Computed values

When the recoil ejection of Cu from the surface of uncovered Cu(110) substrate (kick along the outward normal to the Cu atom, which has 11 Cu-Cu bonds to the surface and lies 1.14 Å below the highest atom, 0.72 nm² cell at 0 K, one trajectory after a recoil of 5.978 eV) is calculated with r2SCAN molecular dynamics, the normal component of the Cu kinetic energy after 98.04 fs is 2.35 eV, the normal component of the Cu kinetic energy after 120.01 fs is 1.56 eV, the normal component of the Cu kinetic energy after 147.49 fs is 0.94 eV, the normal component of the Cu kinetic energy after 175.93 fs is 0.66 eV and the normal component of the Cu kinetic energy after 217.78 fs is 0.49 eV.